Simulation summary

reaction Al(N(CH3)2)3* → Al(N(CH3)2)2* + N(CH3)2* on Al-terminated θ-CuAl2(001) precovered with 2.2 dmap per nm², 1.83 nm² cell, dmap: 1-dimethylamino-2-propoxide by harmonic transition-state theory on optB88-vdW//rev-vdW-DF2 (remark: the same calculation in rev-vdW-DF2 missed its lab check on clean surfaces' barriers; the layer rearranges into a higher form than its reference, and a lower one may exist; the surface itself rearranges; may be too fast, as any rise to the separated fragments isn't counted) -> lg(k_fwd/s⁻¹) at 200 °C 3.3, lg(k_fwd/s⁻¹) at 300 °C 4.9, lg(k_fwd/s⁻¹) at 400 °C 6.1
Si2Cl6(ads) → SiCl2SiCl3(ads) + Cl(ads) on Si-terminated CoSi2(111), CO-precovered at 3.6 nm⁻², 1.12 nm² cell by harmonic transition-state theory on RPBE//rev-vdW-DF2 (remark: may be too fast, as any rise to the separated fragments isn't counted; the reactant is unbound in this method, so this means little) -> lg(k_fwd/s⁻¹) at 200 °C -5.2, lg(k_fwd/s⁻¹) at 300 °C -2.1, lg(k_fwd/s⁻¹) at 400 °C 0.1
the reaction Ir(cod)(Cp)* → Ir(Cp)* + cod* on Ir(111) precovered with 5.6 CO per nm², 1.61 nm² cell, cod: 1,5-cyclooctadiene by harmonic transition-state theory on optB88-vdW//rev-vdW-DF2 (remark: the same calculation in rev-vdW-DF2 missed its lab check on clean surfaces' barriers; the barrier may be too high, as the path starts above the reactants' lowest state; DFT didn't follow the whole path; may be too fast, as any rise to the separated fragments isn't counted) -> lg(k_fwd/s⁻¹) at 200 °C -7.5, lg(k_fwd/s⁻¹) at 300 °C -3.9, lg(k_fwd/s⁻¹) at 400 °C -1.3, log10(reaction probability per collision from the gas) at 300 °C, site blocking by the layer ignored -10.9
the reaction MoF2* + H* → MoF* + HF* on Mo/Si-terminated tetragonal MoSi2(110) by harmonic transition-state theory on r2SCAN+rVV10//rev-vdW-DF2 (remark: the same calculation in rev-vdW-DF2 missed its lab check on barriers; the saddle is only one stage's, and another may be higher; DFT didn't follow the whole path) -> common logarithm of the rate constant of the forward reaction in s⁻¹ per site, at 200 °C and unit coverages -4.5, common logarithm of the rate constant of the forward reaction in s⁻¹ per site, at 300 °C and unit coverages -1.3, common logarithm of the rate constant of the forward reaction in s⁻¹ per site, at 400 °C and unit coverages 0.9, log10 of the site-normalized backward rate constant in s⁻¹ at unit coverages, 300 °C 11.2
reaction Rh(EtCp)(cod)* → Rh(cyclo[CCH2CH2CHCHCH2CH2CH])(EtCp)* + H* on Rh(211) precovered with 1.1 (EtCp) per nm², 1.78 nm² cell, cod: 1,5-cyclooctadiene by harmonic transition-state theory on r2SCAN+rVV10//rev-vdW-DF2 (remark: the same calculation in rev-vdW-DF2 missed its lab check on clean surfaces' barriers; an adsorbate's ring lies on the surface, and has nearly left its metal; DFT didn't follow the whole path; the slab's lower magnetic state isn't used; may be too fast, as any rise to the separated fragments isn't counted) -> lg(k_fwd/s⁻¹) at 200 °C 11.8, lg(k_fwd/s⁻¹) at 300 °C 11.8, lg(k_fwd/s⁻¹) at 400 °C 11.9
BH3* → BH2* + H* on Mo(321) already carrying 10.8 × 10¹⁴ F adatoms/cm², 1.11 nm² cell by harmonic transition-state theory on optB88-vdW//rev-vdW-DF2 (remark: the same calculation in rev-vdW-DF2 missed its lab check on clean surfaces' barriers; the layer rearranges into a higher form than its reference, and a lower one may exist) -> lg(k_fwd/s⁻¹) at 200 °C 10.2, lg(k_fwd/s⁻¹) at 300 °C 10.7, lg(k_fwd/s⁻¹) at 400 °C 11.1
H loss from cyclo[CH(CH3)CH2CH2CH2CH2]* to the surface, giving cyclo[C(CH3)CH2CH2CH2CH2]* + H*, on Hf/N-terminated HfN(100) by harmonic transition-state theory on optB88-vdW//rev-vdW-DF2 (remark: the same calculation in rev-vdW-DF2 missed its lab check on barriers) -> lg(k_fwd/s⁻¹) at 200 °C -3.4, lg(k_fwd/s⁻¹) at 300 °C -0.7, lg(k_fwd/s⁻¹) at 400 °C 1.2, log10 of the site-normalized backward rate constant in s⁻¹ at unit coverages, 300 °C -3.8, log10 of the reactive sticking probability at 300 °C -11.0
surface decomposition of SiCl3I* to SiCl3* + I* on the Si termination of Mo5Si3(110) by harmonic transition-state theory on rev-vdW-DF2 (remark: this method missed its lab check on barriers) -> lg(k_fwd/s⁻¹) at 200 °C 10.6, lg(k_fwd/s⁻¹) at 300 °C 10.9, lg(k_fwd/s⁻¹) at 400 °C 11.2, log10 of the site-normalized backward rate constant in s⁻¹ at unit coverages, 300 °C -5.1, log10 of the reactive sticking probability at 300 °C -0.5
the reaction Al(CH3)3* → Al(CH3)2* + CH3* on Al-terminated Al3Ta(110) precovered with 7.2 Br per nm², 1.4 nm² cell by harmonic transition-state theory on optB88-vdW//rev-vdW-DF2 (remark: the same calculation in rev-vdW-DF2 missed its lab check on clean surfaces' barriers; the surface itself rearranges; the layer rearranges into a lower form than its reference; the layer has a lower arrangement that the search missed; counts from the reactant's rearranged layer; may include a further rebuilding of the surface) -> lg(k_fwd/s⁻¹) at 200 °C 6.1, lg(k_fwd/s⁻¹) at 300 °C 7.0, lg(k_fwd/s⁻¹) at 400 °C 7.6
surface decomposition of AlH2(CH3)* to AlH(CH3)* + H* on the Al termination of Ni2Al3(10-11) by harmonic transition-state theory on r2SCAN+rVV10//rev-vdW-DF2 (remark: the same calculation in rev-vdW-DF2 missed its lab check on barriers) -> lg(k_fwd/s⁻¹) at 200 °C 9.6, lg(k_fwd/s⁻¹) at 300 °C 10.3, lg(k_fwd/s⁻¹) at 400 °C 10.7, log10 of the site-normalized backward rate constant in s⁻¹ at unit coverages, 300 °C 10.2, log10 of the reactive sticking probability at 300 °C 0.0
reaction Ru(C2H5)Cp(CO)2* → Ru(C2H5)(CO)2* + (Cp)* on Ru(0001) precovered with 10.1 O per nm², 1.59 nm² cell by harmonic transition-state theory on r2SCAN+rVV10//rev-vdW-DF2 (remark: the same calculation in rev-vdW-DF2 missed its lab check on clean surfaces' barriers; a lower path may have been missed; DFT didn't follow the whole path; may be too fast, as any rise to the separated fragments isn't counted) -> lg(k_fwd/s⁻¹) at 200 °C -6.1, lg(k_fwd/s⁻¹) at 300 °C -2.3, lg(k_fwd/s⁻¹) at 400 °C 0.3, log10(reaction probability per collision from the gas) at 300 °C, site blocking by the layer ignored -7.3
SiHCl3(ads) → SiCl3(ads) + H(ads) on C54 TiSi2(111) (Si termination, CH3 precoverage 8.8 nm⁻²), 1.36 nm² cell by harmonic transition-state theory on rev-vdW-DF2 (remark: this method missed its lab check on clean surfaces' barriers; the surface itself rearranges; the barrier may be too high, as the path starts above the reactants' lowest state; the layer rearranges into a higher form than its reference, and a lower one may exist; may include a further rebuilding of the surface; a lower path, on which other bonds change too, may exist; the barrier may be too low, as DFT didn't follow the whole path; may be too fast, as any rise to the separated fragments isn't counted) -> lg(k_fwd/s⁻¹) at 200 °C -3.1, lg(k_fwd/s⁻¹) at 300 °C -0.3, lg(k_fwd/s⁻¹) at 400 °C 1.6
reaction TaH(NH2)Cp2* → TaHCp2* + NH2* on N-terminated ε-TaN(10-11) by harmonic transition-state theory on RPBE//rev-vdW-DF2 (remark: an adsorbate's ring lies on the surface, and has nearly left its metal) -> lg(k_fwd/s⁻¹) at 200 °C 8.6, lg(k_fwd/s⁻¹) at 300 °C 9.5, lg(k_fwd/s⁻¹) at 400 °C 10.2, log10 of the site-normalized backward rate constant in s⁻¹ at unit coverages, 300 °C -3.3
reaction Ni(iPr-amd)2* → Ni(CH3CH(CH3)NC(CH2)NCH(CH3)CH3)(iPr-amd)* + H* on Ni/Si-terminated NiSi(111) precovered with 3.9 I per nm², 1.54 nm² cell, iPr-amd: N,N'-diisopropylacetamidinate by harmonic transition-state theory on RPBE//rev-vdW-DF2 (remark: the barrier may be too high, as the path starts above the reactants' lowest state; may be too fast, as any rise to the separated fragments isn't counted; the reactant is unbound in this method, so this means little) -> lg(k_fwd/s⁻¹) at 200 °C -5.5, lg(k_fwd/s⁻¹) at 300 °C -2.4, lg(k_fwd/s⁻¹) at 400 °C -0.1
CH2CNH* → CH2CN* + H* on Al/Ru-terminated RuAl(110) by harmonic transition-state theory on r2SCAN+rVV10//rev-vdW-DF2 (remark: the same calculation in rev-vdW-DF2 missed its lab check on barriers; the slab's lower magnetic state isn't used) -> lg(k_fwd/s⁻¹) at 200 °C 0.9, lg(k_fwd/s⁻¹) at 300 °C 3.1, lg(k_fwd/s⁻¹) at 400 °C 4.7, log10 of the site-normalized backward rate constant in s⁻¹ at unit coverages, 300 °C 0.1, log10 of the reactive sticking probability at 300 °C 0.0
the reaction Al(CH3CH(CH2)CH3)F* → Al(CH3CH(CH2)CH3)* + F* on Al-terminated D023-ZrAl3(110) by harmonic transition-state theory on optB88-vdW//rev-vdW-DF2 (remark: the same calculation in rev-vdW-DF2 missed its lab check on barriers) -> lg(k_fwd/s⁻¹) at 200 °C 8.8, lg(k_fwd/s⁻¹) at 300 °C 9.5, lg(k_fwd/s⁻¹) at 400 °C 10.1, log10 of the site-normalized backward rate constant in s⁻¹ at unit coverages, 300 °C 11.4